First-principles data

tetragonal As2 Ba1 Co1 Mn1 (I-4m2), (100) slab, 6.0-Å-thick slab / DFT (PBE) / mean density of states in a window of roughly ±0.2 eV centred on EF 0.640 states/eV per atom / spin polarization ratio near the Fermi energy -7.50 % / largest local magnetic moment (spin contribution) 3.383 μB
rhombohedral Al3 Cu2 (R-3m), (10-11) slab, 9.8-Å-thick slab / r2SCAN meta-GGA (remark: doubtful) / mean density of states in a window of roughly ±0.2 eV centred on EF 0.287 states/eV per atom
trigonal Pt1 Se1 Te1 (P-3m1), (10-10) slab, 10.2-Å-thick slab / DFT (PBEsol) / mean density of states in a window of roughly ±0.2 eV centred on EF 0.297 states/eV per atom
orthorhombic C1 N1 Nb2 (Imm2), (100) slab, 6.0-Å-thick slab / r2SCAN meta-GGA / mean density of states in a window of roughly ±0.2 eV centred on EF 0.592 states/eV per atom
Cu1 Ga2, (110)-oriented film, thickness ≈ 10 Å, Co substituted for the outermost Ga / DFT-LDA / mean density of states in a window of roughly ±0.2 eV centred on EF 0.904 states/eV per atom / spin polarization ratio near the Fermi energy -57.91 % / largest local magnetic moment (spin contribution) 1.449 μB
HfCoSi (F-43m) / rev-vdW-DF2 / mean density of states in a window of roughly ±0.2 eV centred on EF 1.396 states/eV per atom / mean Fermi velocity ⟨vF⟩ 1.748 10⁵ m/s / spin polarization ratio near the Fermi energy -28.62 % / largest local magnetic moment (spin contribution) 0.468 μB
tetrataenite (NiFe), (110) slab, 5.3-Å-thick slab / DFT (PBE) / mean density of states in a window of roughly ±0.2 eV centred on EF 1.004 states/eV per atom / largest local magnetic moment (spin contribution) 2.971 μB
LiMg2Ga (Fm-3m), (110) surface, 6.9 Å film / DFT (PBEsol) (remark: doubtful) / mean density of states in a window of roughly ±0.2 eV centred on EF 0.317 states/eV per atom
monoclinic Mg2 Pd1 Pt1 (C2/m), (010) slab, 6.0-Å-thick slab / r2SCAN meta-GGA / mean density of states in a window of roughly ±0.2 eV centred on EF 0.380 states/eV per atom
Mn1 Sb4, (110)-oriented film, ~8 Å thick / DFT (PBE) / mean density of states in a window of roughly ±0.2 eV centred on EF 0.547 states/eV per atom / spin polarization ratio near the Fermi energy 10.18 % / largest local magnetic moment (spin contribution) 3.426 μB
rhombohedral In4 Te3 (R-3m) / r2SCAN meta-GGA / mean density of states in a window of roughly ±0.2 eV centred on EF 0.448 states/eV per atom
LiNiOS (P3m1) / DFT (PBE) / mean density of states in a window of roughly ±0.2 eV centred on EF 0.533 states/eV per atom / mean Fermi velocity ⟨vF⟩ 3.045 10⁵ m/s
orthorhombic Pd1 Pt1 Sn8 (C222), (100) slab, 12.9-Å-thick slab / DFT (PBEsol) / mean density of states in a window of roughly ±0.2 eV centred on EF 0.528 states/eV per atom
MoN (P63/mmc), (10-10) surface, 12.3 Å film / r2SCAN meta-GGA / mean density of states in a window of roughly ±0.2 eV centred on EF 0.495 states/eV per atom
Au1 Cu1 Sn2, (010)-oriented film, ~11 Å thick ({0001} of the parent hexagonal lattice), outermost Sn replaced by In / r2SCAN meta-GGA (remark: doubtful) / mean density of states in a window of roughly ±0.2 eV centred on EF 0.520 states/eV per atom
rhombohedral Ga1 Pt1 Sr1 Zn1 (R3m), (11-20) slab, 10.9-Å-thick slab / revPBE / mean density of states in a window of roughly ±0.2 eV centred on EF 0.547 states/eV per atom
1T-VS2 (P-3m1) / rev-vdW-DF2 / mean density of states in a window of roughly ±0.2 eV centred on EF 0.723 states/eV per atom / mean Fermi velocity ⟨vF⟩ 3.184 10⁵ m/s
tetragonal Co1 Ni1 Si4 (P4/mmm), (101) slab, 12.4-Å-thick slab / DFT-LDA / mean density of states in a window of roughly ±0.2 eV centred on EF 0.280 states/eV per atom
orthorhombic ordered NbAs0.5P0.5 (Imm2) / DFT (PBEsol) / mean density of states in a window of roughly ±0.2 eV centred on EF 0.168 states/eV per atom
hexagonal WN (P-6m2) / DFT (PBEsol) / mean density of states in a window of roughly ±0.2 eV centred on EF 0.501 states/eV per atom / mean Fermi velocity ⟨vF⟩ 7.216 10⁵ m/s
rock-salt HfN (Fm-3m), (001) slab, 9.1-Å-thick slab / r2SCAN meta-GGA / mean density of states in a window of roughly ±0.2 eV centred on EF 0.449 states/eV per atom
α-Tb, (0001) slab, 5.6-Å-thick slab / DFT (PBE) (remark: doubtful: the cells may be in different spin or electronic states, so their differences needn't come from the stated change) / mean density of states in a window of roughly ±0.2 eV centred on EF 1.530 states/eV per atom / spin polarization ratio near the Fermi energy 17.41 % / largest local magnetic moment (spin contribution) 6.819 μB
orthorhombic LiO2 / DFT (PBEsol) / mean density of states in a window of roughly ±0.2 eV centred on EF 0.619 states/eV per atom
CoAl (R-3m), (10-10) surface, 4.7 Å film / DFT (PBE) / mean density of states in a window of roughly ±0.2 eV centred on EF 0.712 states/eV per atom / spin polarization ratio near the Fermi energy -30.57 % / largest local magnetic moment (spin contribution) 1.495 μB
TiNbB2 (Pmn21) / DFT (PBEsol) / mean density of states in a window of roughly ±0.2 eV centred on EF 0.386 states/eV per atom
monoclinic Ge1 Ni1 Ru1 Si1 (P21) / DFT (PBE) (remark: doubtful) / mean density of states in a window of roughly ±0.2 eV centred on EF 0.165 states/eV per atom
tetragonal Fe2B (I4/mcm), (101) slab, 8.0-Å-thick slab / DFT (PBEsol) / mean density of states in a window of roughly ±0.2 eV centred on EF 0.805 states/eV per atom / spin polarization ratio near the Fermi energy -27.91 % / largest local magnetic moment (spin contribution) 2.431 μB
C54 TiGe2 (Fddd) / revPBE / mean density of states in a window of roughly ±0.2 eV centred on EF 0.370 states/eV per atom
PtCuAl4 (Cmme), (110) surface, 8.9 Å film / DFT (PBE) / mean density of states in a window of roughly ±0.2 eV centred on EF 0.419 states/eV per atom
LaRh2As2 (P4/nmm), (100) surface, 8.7 Å film / WC / mean density of states in a window of roughly ±0.2 eV centred on EF 0.535 states/eV per atom
epsilon-TiO / DFT (PBE) (remark: doubtful) / mean density of states in a window of roughly ±0.2 eV centred on EF 0.147 states/eV per atom
tetragonal Ge1 Si1 W1 (I4mm) / optB88-vdW / mean density of states in a window of roughly ±0.2 eV centred on EF 0.163 states/eV per atom / mean Fermi velocity ⟨vF⟩ 4.781 10⁵ m/s